(1 1 0)-oriented SrNiAl2 surface in Cmcm, No. 63, 7.7 Å film by HSE => work function 2.89 eV
(1 1 0)-oriented K2LiGaAs2 surface in Cmce, No. 64, 14.4 Å film by r²SCAN => computed smallest direct gap 1.343 eV
UNi5 in F-43m by GGA-PBEsol => lattice constant a 6.672 Å [measured: a = 6.78 Å (UNi5 type (AuBe5 type), cubic, X-ray diffraction)]
Ba5InAl5 in P-6m2, No. 187 by mBEEF => density of states within about 0.4 eV of the Fermi level 0.621 states/eV per atom
(1 0 0)-oriented ZrNiSi surface in Imm2, No. 44, 5.9 Å film by r²SCAN => density of states within about 0.2 eV of the Fermi level 0.735 states/eV per atom
HfZr3S6Se2 in P2/m, No. 10, Ta_Zr (site 3 of 3), 1 in 6 by rVV10 (remark: doubtful: the moment doesn't fit the electron count, so bands are partly filled on this k-mesh) => computed gap between filled and empty levels 0.000 eV
GdAl2Si2 in P-3m1, Ca substituting for Gd, 1 in 6 by HSE => substitution energy 0.48 eV
ordered In0.5Ga0.5Sb in Pmc21, No. 26, Sn_In, 1 in 8 by DFT-LDA (remark: doubtful: it includes the strain energy of another functional's geometry) => substitution energy 0.62 eV
CoTe2 (cobalt ditelluride) in C2/m, No. 12, (1 1 0) surface plane, 10.0 Å film by r²SCAN => surface energy 0.77 J/m2
Zr3VTe8 in R-3m, No. 166, 2D sheet, 1 layer by DFT-LDA => computed band gap 0.00 eV
(11-20)-oriented ZrCuSn surface in P63mc, No. 186, 8.8 Å film by HISS (remark: doubtful: it includes the strain energy of another functional's geometry) => surface energy 1.59 J/m2
Ru2Al3 in I4/mmm, No. 139, vanadium dopant on a Ru site, 1 in 10 by HSE => substitution energy 1.45 eV
NiPtAg4Cu10 in Pm, No. 6 by r²SCAN => density 10.37 g/cm³, mean distance to the nearest neighbour 2.563 Å, lattice constant a 4.592 Å, lattice constant b 2.693 Å, lattice constant c 17.15 Å, β of the conventional cell 94.48 °
In3BAs2Sb2 in Cm, (010) surface, 10.5 Å film by HSE => computed smallest direct gap 1.211 eV
Rh7Pd in Fm-3m, No. 225 by r²SCAN => density of states within about 0.4 eV of the Fermi level 1.489 states/eV per atom
(10-10)-oriented La3BiSe2 surface in P-3m1, No. 164, 7.6 Å film by r2SCAN+D3(BJ)-ATM => ionization potential 2.97 eV